First-principles data

Task: estimate the HSE06 on r2SCAN+rVV10 geometries result for non-polar orthorhombic (Pbcn) HfO2 with La on 6.25% of the cation sites and compensating vacancies on 1.56% of the O sites (clamped to the polar phase's (001) plane at -1% biaxial strain, in its own lowest orientation, one quasi-random Hf30La2O63 cell) (remark: not checked against measurements).
Answer: ΔE_HOMO relative to the polar Pca2_1 film, aligned at the anions -0.23 eV and CBM relative to the polar Pca21 film's CBM, anion-aligned -0.35 eV

Q: What does r²SCAN give for hydrogen interstitial defect in amorphous In-Ga-Zn oxide of metal composition In:Ga:Zn = 2:1:2 (model 2 (161 atoms/cell), Fermi level at EC, reservoir ½H2) (remark: a learned potential made the glass; the activation energy is too high, to judge by measurements)?
A: The ΔEf(min) + ΔEm(long-range) for charge state +1 is -0.03 eV.

Task: estimate the LDA + Kubo-Greenwood on PBEsol geometries result for randomly placed Cu atoms on Co sites in CoSi2 (Fm-3m) (2.9 per 100 lattice sites, or 9% of the Co sites, atoms at rest, averaged over directions) (remark: the extrapolation to zero broadening is over 20% unsure).
Answer: electrical resistivity in the T → 0 limit 4.8 uOhm cm and specific residual resistivity of the defects ρ0/c 1.7 μΩ cm per % of sites

Task: estimate the r2SCAN ΔSCF on r2SCAN+rVV10 geometries result for an F atom (bonded to Nb; F-Nb 1.89 Å; one of 4 alike) of intact adsorbed NbF5 on bare Cu(111) (coverage 1.14 per nm²) (remark: its lab check passed, but had no case like this).
Answer: F 1s binding energy (referenced to the Fermi level, calibrated to one measured line) 684.61 eV

Q: What does r²SCAN give for a single interstitial Y atom in a-Ni50Ta50 (inserted into the largest voids, then relaxed, average over sites) (remark: a learned potential made the glass)?
A: The net atomic charge of Y at its resting site from Bader analysis is 1.44 e, the Bader volume of Y at rest is 14.0 Å³, the local magnetic moment of Y in the relaxed position is 0 Bohr magnetons and the shortest interatomic distance from Y after relaxation is 2.59 Å.

Task: estimate the optB88-vdW//rev-vdW-DF2 result for AlH(CH3) adsorbed on Al/Ni-terminated NiAl(110) precovered with 1.2 iPr-amd per nm² (1.64 nm² cell, iPr-amd: N,N'-diisopropylacetamidinate) (remark: the same calculation in rev-vdW-DF2 missed its lab check on clean surfaces; the clean surface's cell may differ in width).
Answer: change in adsorbate binding energy from the clean surface (positive = weakened, negative = strengthened) -0.14 eV

Task: estimate the ωB97M-V//r2SCAN+rVV10 result for hexafluoroacetylacetone (enol) adsorbed on bare bixbyite In2O3(111) (coverage 0.56 × 10¹⁴ cm⁻², molecular state) (remark: not checked against measurements).
Answer: adsorption energy, negative when adsorption is favourable -2.65 eV

Q: What does r²SCAN give for a germanium-on-aluminum substitution (Ge_Al) in ordered In0.25Al0.75P (P-43m) (atomically ordered alloy)?
A: The number of singly occupied orbitals in the +1 charge state is 0.0 and the number of singly occupied orbitals in the 0 charge state is 1.

Q: What does harmonic transition-state theory on rev-vdW-DF2 give for the reaction CH3OH* → CH3O* + H* on Mo(110) precovered with 8.0 O per nm² (1.12 nm² cell) (remark: this method missed its lab check on clean surfaces' barriers)?
A: The log10(kf/s⁻¹) at 200 °C is 8.4, the log10(kf/s⁻¹) at 300 °C is 9.2, the log10(kf/s⁻¹) at 400 °C is 9.8 and the log10(k_rev/s⁻¹) at 300 °C, per site at unit coverages is -2.3.

Task: estimate the HSE06 on r2SCAN geometries result for an In atom (bonded to 6 O at 2.07 to 2.35 Å) in amorphous indium-zinc oxide (2:1 In:Zn) (defect-free, melt-quenched sample 6) (remark: such values missed their lab check, which had only other elements; a learned potential made the glass).
Answer: ¹¹⁵In C_Q -199 MHz

Q: What does r²SCAN give for ZrO2 (P21/c) (baddeleyite structure, axes a < b < c, β = 99°, in tension along [010], other stresses relaxed)?
A: The effective elastic modulus of the slowest sound wave at tensile strain ε = 10% is 47.2 GPa.

Task: estimate the r2SCAN+rVV10 result for a top Sc atom (originally bonded to 5 F) carrying 3 CH3COO (the surface has 3 F fewer) on ScF3(100) slab at its fivefold-coordinated site (A = 1.62 nm² per surface cell) (remark: a state may be metastable; includes a rearrangement of the surface).
Answer: net Bader charge on the Sc atom 2.25 e, sum of the Bader charges of the ligands -2.13 e, outward displacement of the Sc atom 0.12 Å, shortest scandium–surface bond length 2.00 Å and Nb(Sc–surface), remaining 3

Task: estimate the HSE06 on r2SCAN geometries result for Bi-doped InSb (F-43m, 9.0×10²⁰ cm⁻³, 6.25% of Sb sites substituted) (neutral dopant repeated periodically, cell clamped at the dopant-free r2SCAN+rVV10 lattice, SO coupling ignored) (remark: this method missed its lab check).
Answer: calculated doped-minus-undoped band gap difference using the host-like band edges -0.084 eV

Task: estimate the r²SCAN result for La on Al's site next to La on Al's site in alpha-Al2O3 (R-3c) (charge 0, atom: O with 2 Al at 1.79 to 1.92 Å and 2 La at 2.14 to 2.39 Å, 2.1 Å from the defect).
Answer: ground-state Bader charge of O -1.51 e and defect-induced change in the Bader charge on oxygen 0.16 e

Task: estimate the G0W0@ωB97X-D3(BJ)//ωB97X-D3(BJ) result for gaseous TaCl4(dmae) (name: tetrachloro(2-dimethylaminoethoxo)tantalum) (remark: not checked against measurements).
Answer: binding energy of the occupied level numbered 13 from the HOMO, degenerate sets counted once 13.9 eV, binding energy of the occupied level numbered 14 from the HOMO, degenerate sets counted once 13.9 eV, binding energy of the occupied level numbered 15 from the HOMO, degenerate sets counted once 14.0 eV, binding energy of the occupied level numbered 16 from the HOMO, degenerate sets counted once 15.0 eV, binding energy of the occupied level numbered 17 from the HOMO, degenerate sets counted once 15.7 eV and binding energy of the occupied level numbered 18 from the HOMO, degenerate sets counted once 16.4 eV

Task: estimate the B2GP-PLYP-D3(BJ)//ωB97X-D3(BJ) result for gaseous Sn(dmae)2 (name: bis(2-dimethylaminoethoxo)tin) (remark: not checked against measurements; the ion is at best metastable).
Answer: adiabatic EA (anion rearranges during geometry optimization) -0.45 eV and vertical detachment energy of the rearranged negative ion 1.20 eV

Q: What does RPBE//r2SCAN+rVV10 give for the reaction Si-H* + Fe(iPr-amd)2 → Si-Fe(iPr-amd)* + HiPr-amd (ligand exchange on a hydrogen-ended surface; iPr-amd = N,N'-diisopropylacetamidinato) on Si(100)-(2×1), with one H on each dimer atom (1.18 nm² cell) (remark: not checked against measurements; crowded by its periodic images)?
A: The barrier height referenced to the adsorbed state is 1.68 eV, the transition-state energy relative to the separated reactants is 2.77 eV and the reverse barrier height with respect to the products in their adsorbed state is 0.94 eV.

Task: estimate the r²SCAN result for a magnesium-on-silicon substitution complexed with a hydrogen interstitial defect (Mg_Si–H_i) in 4H-silicon carbide (at a cubic (k) Si lattice site, total spin moment 1 μB in the 0 charge state and 0 μB in the -1 charge state) (remark: such barriers missed their lab check, and real ones can be far lower).
Answer: classical hole trapping barrier from configuration-coordinate potential energy curves, defect charge -1 before capture 0.12 eV and hole capture barrier from Marcus theory (initial charge state -1) 0.06 eV

Q: What does TASK on r2SCAN geometries give for Zn-doped AlAs (F-43m, 3.4×10²⁰ cm⁻³, 1.56% of Al sites substituted) (regularly spaced neutral dopants, constrained to the pristine r2SCAN cell, no SO coupling) (remark: not checked against measurements)?
A: The depth of the Fermi level below the VBM is 0.086 eV and the E_CBM − EF is 2.481 eV.

Q: What does r2SCAN+rVV10 on r2SCAN geometries give for an extra Sr atom in amorphous SiBCN with 8% H (charge 0, mean over cells) (remark: not checked against measurements; the glass is a bond-switching model; the guest binds to a flaw of the glass in some cells)?
A: The Em for migration 10 Å away from the lowest-energy site is 2.51 eV.

Q: What does r²SCAN give for polar orthorhombic (Pca21) ZrO2 with uncompensated vacancies on 3.12% of the O sites ((001) film at -2% biaxial strain, Zr32O62 cell, lowest unconstrained path found for polarization reversal in 32 formula units) (remark: not checked against measurements; the path passes a structure below both polar states; a path that begins at a vacancy wasn't tried)?
A: The energy barrier for polarization reversal is 29.8 meV per formula unit.

Q: What does GGA-PBEsol give for a lone Mg ad-atom on Ir(100) (remark: the same calculation in r2SCAN+rVV10 missed its lab check on barriers)?
A: The Ed (hopping, easiest direction) is 0.630 eV.

Task: estimate the HSE06 on r2SCAN+rVV10 geometries result for Hf0.75Zr0.25O2 with the monoclinic P21/c structure, Sc acceptors on 12.5% of the cation sublattice, O-site vacancies (3.12%) providing charge compensation (relaxed lattice parameters and positions (zero stress), one Hf21Zr7Sc4O62 SQS, no configurational averaging) (remark: not checked against measurements).
Answer: calculated Eg (counting any defect levels) 5.11 eV

Task: estimate the RPBE//rev-vdW-DF2 result for the dissociation of Mo(NH)(PF3)4* into Mo(NH)(PF3)3* and PF3* on Mo/N-terminated β-Mo2N(001) (remark: a bond is so stretched that an adsorbate may be little more than its pieces; further bonds break past the saddle).
Answer: barrier height from the adsorbed reactant to the transition state 0.19 eV

Q: What does r²SCAN give for a Zn atom (neighbours O at 1.90, 1.95 and 1.99 Å; nearest metal Zn at 2.82 Å; 2.63 Å from the defect) at interstitial H (charge +1; as a hydroxyl; nearest metals Zn at 2.4 Å, Zn at 2.5 Å, Zn at 2.6 Å, Zn at 2.6 Å and Ga at 2.8 Å) in amorphous Ga-Zn oxide (Ga:Zn = 1:5) (remark: not checked against measurements; a learned potential made the glass; without the cell's charged background, about 0.2 eV higher per unit of positive charge; with the core hole its sign may differ)?
A: The initial-state Zn 1s core-level binding energy shift relative to the Zn average in the defect-free film is 0.89 eV and the ΔEB(Zn 1s, initial state) with respect to the same site in the defect-free cell is 0.62 eV.

Q: What does r2SCAN on r2SCAN+rVV10 geometries give for a B atom (in BCl2; bonded to 2 Cl, and to N of the surface) of the adsorbed product of the step N-H* + BCl3 → N-BCl2* + HCl on NH-terminated TiN(111) (1 ML of NH on the sites of the next N layer) (adsorbed at a surface density of 1.08 × 10¹⁴ per cm²) (remark: an idealized termination; the product may have lower forms)?
A: The Bader charge on B in the ground state is 2.08 e, the Bader charge on B in the core-hole state, including the charge of the hole is 0.82 e and the screening electrons gained by the adsorbate with the core hole (Bader count, which overstates charge transfer) is 1.35.

Task: estimate the HSE result for a near-interface V_In in a pseudomorphic In0.5Ga0.5As/InP(001) heterostructure (8.1 Å deep in In0.5Ga0.5As, measured from interface 1, 4-fold coordinated by As) (remark: one site in one model; the defect moves or rebonds away from this site; this method missed its lab check).
Answer: 115In isotropic hyperfine interaction at the main spin-bearing atom, charge state +2 2097.3 MHz

Task: estimate the rev-vdW-DF2 result for atomic O on the Si/Ti-terminated C54-TiSi2(131) surface (lattice labelled with a < b < c, θ = 1.4 O atoms nm⁻², preferred site).
Answer: maximum atomic displacement d_max in the host 0.20 Å and energy penalty for host lattice deformation 0.24 eV

Task: estimate the r2SCAN+rVV10 on r2SCAN geometries result for a single interstitial Mo atom in a-Al2SiO5 (energetically preferred site of each cell, arithmetic mean over cells) (remark: not checked against measurements; a learned potential made the glass).
Answer: charge-state transition level (3+/2+) referenced to the VBM 1.28 eV and charge-state transition level (2+/0) referenced to the VBM 2.81 eV

Q: What does r²SCAN give for an In atom (bonded to 5 O at 2.02 to 2.24 Å) in a-In–Ga–Zn–O with cation ratio In:Ga:Zn = 2:1:3 (defect-free, melt-quenched sample 7) (remark: such values missed their lab check, which had only other elements; a learned potential made the glass; the sign means little, as η is near 1)?
A: The ¹¹⁵In C_Q is -238 MHz and the EFG asymmetry parameter η is 0.90.

Q: What does PBEsol ΔSCF on r2SCAN geometries give for an aluminum-on-lanthanum substitution complexed with a lanthanum monovacancy (Al_La–V_La) in hexagonal lanthanum oxide (charge -3, atom: O with 1 Al at 1.79 Å and 2 La at 2.30 Å, 1.8 Å from the defect) (remark: such values missed their lab check)?
A: The O 1s core-level shift relative to the same site in the perfect crystal is -0.30 eV and the O 1s binding energy minus its site-averaged value in the defect-free lattice is -0.17 eV.

Task: estimate the HSE06 on r2SCAN geometries result for a Ga atom (bonded to 5 O; 2.73 Å from the defect) at interstitial H (charge -1; as H on metal; nearest metals Ga at 1.6 Å, Ga at 2.7 Å, Ga at 3.2 Å, Ga at 3.2 Å and Zn at 3.4 Å) in amorphous gallium-zinc oxide (5:1 Ga:Zn) (remark: such values missed their lab check; a learned potential made the glass; usually not the lowest form at this charge; includes a lasting rearrangement of the glass).
Answer: ⁷¹Ga quadrupole coupling C_Q (eQV_zz/h) -25.1 MHz